| crystal | space group | theory | remark | energy of mixing from TiPd3 and TiCu3 in the Pm-3m structure [meV/atom] |
|---|---|---|---|---|
| Ti2CuPd5 | No. 139 | r²SCAN | doubtful: the cell and its end members may not have kept one structure | -1.108 |
| TiCu2Pd | No. 123 | r²SCAN | doubtful: the cell and its end members may not have kept one structure | 6.449 |